First-principles data

hexagonal InN2PTi4 in #187 by DFT (r2SCAN) -> K0 171 GPa
rhombohedral Mg4Pt5Sb4 in #160 by DFT (r2SCAN) -> Im ε_inter at ħω = 3 eV 12, Im ε_inter at ħω = 5 eV 8.4